{"compound": "wurtzite Ga0.67Sc0.33N(0001) film sandwiched between Al-terminated RuAl(001) electrodes under short-circuit conditions", "system": "8-cation-plane alloy film, zigzag-chain minority-cation order, CsCl-type RuAl strained to match, abrupt contacts, single-domain state", "method": "LDA on r²SCAN+rVV10 geometries", "remark": "not checked against measurements", "normal component of the electric field within the film (negative if directed against the polarisation) [MV/cm]": -0.9}
{"compound": "O-precovered Ru(0001) (9.8 O per nm²) with adsorbed CFO", "system": "slab area 1.02 × 10⁻¹⁴ cm² per cell", "method": "optB88-vdW//rev-vdW-DF2", "remark": "the same calculation in rev-vdW-DF2 missed its lab check on clean surfaces", "formation energy relative to H2O(g), CH4(g), HF(g) and H2(g) [eV]": 1.92}
{"compound": "indium gallium oxide (amorphous, 2 In per 1 Ga)", "system": "In atom (bonded to 5 O; to 4 O without the defect; 3.59 Å from the defect) at an O vacancy holding two H (charge +2; as one H on metal and a hydroxyl; the missing O was bonded to 1 In and 2 Ga; nearest metals Ga at 1.8 Å, Ga at 2.0 Å, In at 2.6 Å, In at 3.3 Å and In at 3.3 Å)", "method": "HSE06 on r²SCAN geometries", "remark": "such values missed their lab check, which had only other elements; a learned potential made the glass; includes a lasting rearrangement of the glass; the sign means little, as η is near 1", "¹¹⁵In nuclear quadrupole coupling constant (C_Q) [MHz]": -260}
{"compound": "clean hexagonal La2O3(0001)", "system": "ordered monolayer of the thiol C18H38S (R-SH → RS* + H*, R = octadecyl, H* on a surface anion), 4.99 molecules/nm², 2 per cell", "method": "r²SCAN+rVV10 on rev-vdW-DF2 geometries", "remark": "not checked against measurements; includes a rearrangement of the surface", "reaction energy per molecule relative to the uncoated surface and gas-phase molecules (negative = favorable) [eV]": -2.28}